DFT results

crystal; symmetry; theory; low-frequency dielectric constant; observed
ZrTeS₂; No. 11; r²SCAN+rVV10; 24.1; -
PbBr2; Fm-3m; r²SCAN+rVV10; 33.2; PbBr2 (Pnma): static permittivity 43.7 (radio-frequency, at wavelength 130.4 (unit not stated))